DFT results

[rVV10] Mg2Ga2S2Se3 (P-3m1), sheet, 2 layers: electron affinity = 4.58 eV
[optPBE-vdW] C5 Ta4 Zr1 (I4/mmm), (110) face, t_film = 9.0 Å (remark: doubtful: it includes the strain energy of another functional's geometry): surface energy γ = 1.62 J m-2
[HSE06 hybrid DFT] Cu2CdGeTe4 (I-42m) (remark: doubtful): calculated widest band gap in the vicinity of the Fermi level = 0.634 eV
[r2SCAN meta-GGA] TiV2MoSi2 (Pm): density of electronic states g(E) within roughly 0.4 eV on either side of the Fermi level = 0.674 states/eV per atom, Voigt–Reuss–Hill shear modulus = 47.21 GPa, Hill-averaged Young's modulus = 130.6 GPa, Poisson's ratio from the Hill-averaged bulk and shear moduli = 0.383, longitudinal acoustic velocity (polycrystalline average) = 6.422 km/s, v_t (polycrystal) = 2.799 km/s
[DFT (PBEsol)] Al1 La1 O3 (Imma), indium replacing aluminum, 1 in every 12 substituted: substitution energy = 5.38 eV
[HSE06 hybrid DFT] Co2 Cu1 Te4 (I41/amd), neutral copper self-interstitial, 28-atom cell, μ_i = μ_i(pure element) (remark: doubtful: it includes the strain energy of another functional's geometry): formation energy E_f = 0.53 eV
[HSE06 hybrid DFT] Mo3 Se8 Ti1 (Pmm2), neutral antisite titanium on the molybdenum sublattice (site 3 of 3), 48-atom cell, μ_i = μ_i(pure element) (remark: doubtful: it includes the strain energy of another functional's geometry): formation energy E_f = -0.48 eV
[TM] Bi1 Ca1 Rh1 (Pnma) (remark: doubtful: it includes the strain energy of another functional's geometry): E_form = -0.55 eV per atom
[PBEsol+D3] Cs2SiH6 (P-3m1): calculated E_g^dir = 2.141 eV
[N12] Mg1 S1 Se2 Zn2 (Imm2), (100) face, t_film = 9.9 Å (remark: doubtful: it includes the strain energy of another functional's geometry): surface energy γ = 0.34 J m-2
[PBEsol+DMFT] Ba2RuAlO6 (Fm-3m), neutral Ba vacancy, 30-atom cell (remark: not the ground state): largest persistent d-electron local moment in the paramagnet = 2.185 μB, largest instantaneous d-shell moment m_inst = 2.553 μB
[PET-OMat-S (machine-learned potential)] Pt3 Sn1 (P63/mmc), (0001) face, t_film = 9.2 Å: surface energy γ = 1.00 J m-2